When substitutional vanadium on the zirconium site in monoclinic zirconia (charge 0, spin 1/2, about C1 symmetry, nucleus: Zr with 7 O at 2.07 to 2.28 Å, 3.31 Å from the atom with the most spin) is calculated with PBEsol on HSE06 geometries (remark: not checked against measurements), the ⁹¹Zr quadrupole coupling constant CQ is -29.4 MHz.